Relaxed structures from a DFT study of the aqueous cleavage of the Si-O bond of Si(OSiH3)3-OH (a cluster model of SiO2) by water (helped by HF); 3 further explicit waters

They can include metastable forms and fragments. Learned potentials proposed many of the starting structures.

The reactants' complex (1 F, 19 H, 8 O and 4 Si atoms, singlet), relaxed in B3LYP-D4 in a continuum of water:
32
pbc="F F F"
Si 1.144 2.45 1.825
O 0.493 1.08 1.147
Si 0.9 -0.247 0.283
O 2.197 -0.94 0.966
Si 2.911 -1.58 2.308
O -0.367 -1.239 0.306
Si -1.227 -2.637 0.242
O 1.259 0.215 -1.234
O 0.269 -1.237 -3.183
F -2.306 -0.829 -2.511
O -2.424 1.308 -1.491
O -2.398 1.179 1.214
O -0.077 2.5 -2.073
H 0.276 2.836 2.958
H 1.172 3.527 0.809
H 2.518 2.16 2.296
H 4.378 -1.497 2.128
H 2.501 -0.811 3.507
H 2.498 -2.995 2.458
H -0.814 -3.508 1.369
H -2.664 -2.309 0.368
H -0.969 -3.337 -1.037
H -1.44 1.049 1.349
H 0.944 -0.369 -1.991
H -2.356 0.129 -2.034
H 0.478 -2.18 -3.098
H 0.514 1.775 -1.768
H -1.582 1.802 -1.694
H -2.461 1.234 -0.5
H -0.694 -1.166 -2.983
H -2.812 0.379 1.574
H 0.139 3.258 -1.508

The products' complex (1 F, 19 H, 8 O and 4 Si atoms, singlet), relaxed in B3LYP-D4 in a continuum of water:
32
pbc="F F F"
Si -1.563 -1.469 -1.705
O -0.2 -1.059 -0.847
Si 0.912 0.136 -0.806
O 1.651 0.277 -2.235
Si 2.481 -0.381 -3.499
O 0.103 1.539 -0.538
Si 0.011 3.036 -1.266
O -0.277 -2.471 1.751
O -2.661 -1.133 1.753
F -0.251 1.515 3.562
O 2.019 -0.155 0.329
O 1.363 -0.529 2.891
O -1.676 1.337 1.665
H -1.208 -1.614 -3.137
H -2.587 -0.411 -1.549
H -2.05 -2.753 -1.162
H 3.931 -0.369 -3.192
H 2.027 -1.774 -3.722
H 2.21 0.442 -4.698
H 1.363 3.635 -1.34
H -0.554 2.891 -2.627
H -0.878 3.86 -0.421
H -0.101 -2.232 0.823
H -3.171 -1.292 2.562
H -1.845 -1.689 1.839
H -1.111 1.387 0.865
H 0.313 -1.869 2.258
H 1.784 -0.269 1.289
H 0.839 0.227 3.245
H 2.089 -0.676 3.517
H -2.073 0.417 1.674
H -0.889 1.448 2.721

An intermediate (1 F, 19 H, 8 O and 4 Si atoms, singlet), relaxed in B3LYP-D4 in a continuum of water:
32
pbc="F F F"
Si -2.32 0.492 2.018
O -1.744 -0.189 0.639
Si -0.344 -0.69 -0.083
O -1.026 -2.12 -0.751
Si -2.495 -2.825 -0.626
O 0.809 -1.475 0.812
Si 1.194 -3.07 0.972
O 0.072 -0.054 -1.577
O -0.336 3.368 -0.2
F 3.386 2.323 -1.794
O 0.478 0.916 0.662
O 3.113 0.972 0.546
O 1.065 2.311 -2.317
H -2.248 1.972 1.947
H -1.549 0.022 3.194
H -3.737 0.083 2.162
H -2.878 -3.074 0.789
H -2.433 -4.131 -1.33
H -3.56 -2.002 -1.258
H 2.313 -3.138 1.941
H 1.637 -3.654 -0.317
H 0.053 -3.856 1.501
H 2.357 2.33 -2.036
H -0.038 4.106 0.356
H -1.294 3.489 -0.297
H 0.724 1.401 -2.093
H 0.153 1.799 0.352
H -0.208 -0.62 -2.312
H 1.483 0.936 0.623
H 3.327 1.426 -0.3
H 0.6 2.885 -1.665
H 3.445 0.067 0.441

An intermediate (1 F, 19 H, 8 O and 4 Si atoms, singlet), relaxed in B3LYP-D4 in a continuum of water:
32
pbc="F F F"
Si 2.544 -1.98 -0.154
O 1.4 -1.204 0.734
Si 0.481 0.164 0.777
O 0.483 0.313 2.481
Si 1.258 -0.491 3.677
O 1.182 1.63 0.469
Si 1.696 2.856 1.445
O 0.455 0.026 -1.216
O -3.489 -0.818 -2.79
F -0.732 2.157 -2.425
O -1.182 0.018 0.648
O -2.613 1.276 -1.261
O -0.992 -1.927 -2.244
H 1.925 -2.748 -1.261
H 3.246 -2.919 0.753
H 3.521 -1.014 -0.713
H 0.972 0.213 4.953
H 2.73 -0.512 3.471
H 0.782 -1.894 3.797
H 0.568 3.447 2.205
H 2.738 2.392 2.392
H 2.276 3.89 0.556
H 0.179 0.847 -1.683
H -1.904 -1.605 -2.429
H -4.281 -1.286 -2.479
H -2.159 0.798 -0.517
H -0.106 -0.717 -1.598
H -1.619 0.027 1.514
H -3.005 0.561 -1.822
H -3.651 -0.642 -3.731
H -1.102 -2.655 -1.613
H -1.601 1.801 -1.937
